Calculated properties

## Mo2C [Pbcn], interstitial Cl, under 1 bar of Cl2, if no compound forms
r²SCAN+rVV10 on rescaled r²SCAN geometries results
remark: not checked against measurements; the lowest interstitial has a host atom off its site, which may take a high barrier to reach; in the undisturbed crystal it would dissolve less, bind to vacancies more strongly and perhaps move faster
log10 of the chlorine solubility (atoms per host atom) at 100 °C: -69.4
log10 of the chlorine solubility (atoms per host atom) at 400 °C: -40.7
log10 of the chlorine solubility (atoms per host atom) at 800 °C: -27.4

## cassiterite (SnO2), Ga-Ga pair (Ga_{Sn}–Ga_{Sn}), charge -1, spin 1/2, about Cs symmetry, nucleus: Sn with 6 O at 2.04 to 2.18 Å, 2.18 Å from the atom with the most spin
DFT-HSE06 results
remark: the isotropic part lacks core polarization
isotropic component of the tin-119 hyperfine tensor: 148 MHz
anisotropic ¹¹⁹Sn hyperfine coupling constant b (A∥ = a + 2b): 7.64 MHz